- tetragonal AsSU(100) (No. 139), 7.6 Å thick: LDA mean density of states in a window of roughly ±0.2 eV centred on E_F 1.972 states/eV per atom, spin polarization P close to the Fermi level 84.11 %, largest single-site spin moment (m_max) 1.640 μB
- orthorhombic NiPSc(010) (No. 62), 3.7 Å thick: r²SCAN calculated band gap 0.00 eV
- monoclinic Bi2CaO4(110) (No. 12), 13.3 Å thick: HSE06 average nearest-neighbor distance 2.118 Å, slab thickness between the outermost nuclei 12.15 Å, closest atom–atom distance 2.013 Å
- Ca3In3Sn2 (Cmcm): GGA-PBEsol E_form -0.49 eV/atom
- α-molybdenum diboride (No. 191), aluminum at the molybdenum position (Al_Mo), 1 out of 8: optPBE-vdW mean density of states in a window of roughly ±0.4 eV centred on E_F 0.451 states/eV per atom
- Co2PdPtNi5 (Cm): LDA mean density of states in a window of roughly ±0.4 eV centred on E_F 1.379 states/eV per atom, spin polarization P close to the Fermi level -61.96 %, largest single-site spin moment (m_max) 1.746 μB
- C-type lutetium disilicate, hafnium at the lutetium position (Hf_Lu), 1 out of 6: MS0 (remark: doubtful: differences from other cells or methods may come from unequal k-meshes, smearings or other settings) largest single-site spin moment (m_max) 0.568 μB
- monoclinic ordered NbAs0.5P0.5 (No. 5), antimony at the phosphorus position (Sb_P) (site 2 of 2), 1 out of 9: r²SCAN cell length a 4.845 Å, b-axis lattice constant 11.64 Å, unit cell dimension c 7.657 Å, avg. dopant–NN distance (6 neighbors) 2.704 Å, ΔV/V (per-atom volumes) 1.700 %